Calculated properties

HSE06 ΔSCF on r2SCAN+rVV10 geometries predicts that a C atom (bonded to H and 2 C; one of 3 alike) of intact adsorbed pyridine on aminated m-HfO2(001) surface with bridging NH2 and bridging OH coverages of 3.8 and 3.8 nm⁻², respectively (surface concentration Γ = 0.95 nm⁻²) (remark: not checked against measurements; the surface is metastable, as it has a lower form; less sure, as electrons probably drifted into a level that the hole pulls down) has a shift in C 1s binding energy relative to C with H and 2 C neighbours in gas-phase pyridine, averaged over 3 such atoms of -0.46 eV.

r2SCAN ΔSCF on r2SCAN+rVV10 geometries gives a C atom (in C2H5; bonded to 3 H and C) of the adsorbed product of the step ZnEt* → Zn* + Et* (earlier: ZnEt2 dissociates at its bond to Et) on pristine (-111) facet of m-ZrO2 (surface concentration Γ = 0.75 nm⁻²) (remark: not checked against measurements; the product may have lower forms) a C 1s XPS binding-energy shift relative to C bonded to 3 H and C in gaseous diethylzinc (DEZ) of -1.01 eV, an initial-state part of the C 1s shift (relative to C bonded to 3 H and C in gaseous ZnEt2) of 0.45 eV and a ΔBE_fs of C 1s referenced to C bonded to 3 H and C in gaseous ZnEt2 of -1.46 eV.

PBEsol ΔSCF on r2SCAN+rVV10 geometries predicts that a C atom (in CH3; bonded to 3 H, and to Pd of the surface) of the adsorbed product of the step AlMe3 → AlMe2* + Me* on bare Pd(111) surface (surface concentration Γ = 0.95 nm⁻²) (remark: not checked against measurements; the product may have lower forms) has a ΔBE(C 1s) vs. C bonded to 3 H and Al in AlMe3(g) (adsorbate-free surface work function added) of -1.13 eV.

HSE06 ΔSCF on r2SCAN+rVV10 geometries gives a C atom (in CH3; bonded to 3 H, and to Ge of the surface) of reacted AlMe2(OiPr) (split into C4H10AlClO (with Cl from the slab, with no bond to the surface) and CH3 (on Ge)) on Si0.5Ge0.5(100)-(2×1) with the dangling bond of every dimer atom saturated by one Cl (surface concentration Γ = 0.82 nm⁻²) (remark: not checked against measurements; one random arrangement of the alloy; other products may be lower) a C 1s core-level shift (CLS) referenced to C coordinated by 3 H and Al in the free Al(CH3)2(OiPr) molecule of -0.05 eV.

r2SCAN ΔSCF on r2SCAN+rVV10 geometries predicts that a C atom (in C7H6O; bonded to H and 2 C; one of 5 alike) of reacted benzaldehyde (turned into C8H9O (with CH3 from the slab, on Si)) on α-cristobalite SiO2(101) with OSiMe3 and OH coverages of 2.4 and 2.4 nm⁻² (surface concentration Γ = 0.61 nm⁻²) (remark: not checked against measurements; one of several forms of this termination; other products may be lower) has a core-level C 1s binding-energy shift (relative to C bonded to H and 2 C in gaseous benzaldehyde, a mean over 5 such atoms) of -1.62 eV, an initial-state part of the C 1s shift (relative to C bonded to H and 2 C in gaseous benzaldehyde, a mean over 5 such atoms) of -0.81 eV and a final-state (screening) part of the C 1s shift (relative to C bonded to H and 2 C in gaseous benzaldehyde, a mean over 5 such atoms) of -0.81 eV.

HSE06 ΔSCF on r2SCAN+rVV10 geometries predicts that a C atom (in C12H9Co2O6; bonded to O and Co; C-O 1.23 Å, C-Co 1.66 Å) of reacted dicobalt hexacarbonyl tert-butylacetylene (split into C12H9Co2O6 (on N and Si) and H (on N)) on pristine β-Si3N4(0001) (surface concentration Γ = 0.67 nm⁻²) (remark: not checked against measurements; the surface is metastable, as it has a lower form; other products may be lower; less sure, as electrons probably drifted into a level that the hole pulls down) has a core-level C 1s binding-energy shift (relative to C bonded to O and Co in gaseous CCTBA, a mean over 6 such atoms) of -1.50 eV.

PBEsol ΔSCF on r2SCAN+rVV10 geometries gives a C atom (bonded to H, 2 C and Ru, and to Mo of the surface; C-C 1.44 to 1.49 Å, C-Ru 2.18 Å, C-surface Mo 2.46 Å) of intact adsorbed (benzene)(1,3-cyclohexadiene)ruthenium on bare Mo(110) surface (surface concentration Γ = 0.89 nm⁻²) (remark: not checked against measurements; partly dissociated, with a bond stretched by over 18%) a core-level C 1s binding-energy shift (relative to C bonded to H, 2 C and Ru in gaseous Ru(C6H6)(chd), 1.42, 1.43 and 2.13 Å from its heavy neighbours, after adding the adsorbate-free surface's work function) of -0.36 eV.

r2SCAN ΔSCF on r2SCAN+rVV10 geometries gives a C atom (in C7H11HfN; bonded to 3 H and N; one of 2 alike) of the adsorbed product of the step O-H* + O-Hf(C5H5)(NMe2)2* → (O)2Hf(C5H5)(NMe2)* + HNMe2 (earlier: HfCp(NMe2)3 binds at O-H and loses NMe2 as HNMe2) on hydroxylated hexagonal La2O3(0001) (10.0 OH/nm²) (surface concentration Γ = 0.83 nm⁻²) (remark: not checked against measurements; one of several forms of this termination; the surface is metastable, as it has a lower form; the product may have lower forms; a little less sure, as it converged slowly) a C 1s CLS (reference: C bonded to 3 H and 1 N in CpHf(NMe2)3 gas) of -0.93 eV and a relaxation contribution to the C 1s XPS chemical shift relative to carbon bonded to 3 H and one N in gas-phase tris(dimethylamido)cyclopentadienylhafnium of -0.80 eV.

r2SCAN ΔSCF on HSE06 geometries predicts that a C atom (bonded to 1 C at 1.53 Å and 3 Si at 1.94 to 1.99 Å; 1.7 Å from the defect's centre; 5.4 Å into the 4H-SiC from the interface) at a Si vacancy (charge +2; 5.3 Å into the 4H-SiC from the interface) in a stack of SiO2/4H-SiC(11-20) (remark: atoms' shifts narrowly missed their lab check; one small model of the interface; atoms move off their sites) has a ΔBE(C 1s) vs. the interior average of defect-free 4H-SiC of 1.72 eV.

PBEsol ΔSCF on r2SCAN+rVV10 geometries gives a C atom (bonded to 3 H, and to Si of the surface) of intact adsorbed CH3 on bare C54-TiSi2(001) (coverage 0.64 per nm²) (remark: not checked against measurements; the thin slab distorts; the surface is metastable, as it has a lower form) a work-function-corrected C 1s binding energy shift vs. C with 4 bonded H neighbours in CH4 vapour (Φ of the adsorbate-free surface added) of -2.65 eV.

r2SCAN ΔSCF on r2SCAN+rVV10 geometries predicts that a C atom (in CH3O; bonded to 3 H and O) of reacted MeOH (split into CH3O (on Y) and H (on O)) on bare (111) slab of bixbyite-phase Y2O3 (surface concentration Γ = 0.52 nm⁻²) (remark: not checked against measurements; other products may be lower) has a shift in carbon 1s binding energy from that of C bonded to 3 H and O in methanol vapor of -1.21 eV, an initial-state part of the C 1s shift (relative to C bonded to 3 H and O in gaseous MeOH) of 0.44 eV and a final-state (screening) part of the C 1s shift (relative to C bonded to 3 H and O in gaseous MeOH) of -1.65 eV.

HSE06 ΔSCF on r2SCAN+rVV10 geometries gives a C atom (in C2H6GaO; bonded to 3 H and C) of the adsorbed product of the step O-GaEt2* + H2O → O-GaEt(OH)* + C2H6 (earlier: GaEt3 binds at O-H and loses Et as C2H6) on hydroxylated rutile-phase SnO2(110) with 4.7 on-top OH and 4.7 bridging OH per square nanometre (surface concentration Γ = 0.78 nm⁻²) (remark: not checked against measurements; the product may have lower forms) a C 1s core-level shift (CLS) referenced to the C atom with 3 H and one C as neighbors in an isolated GaEt3 molecule of -0.51 eV.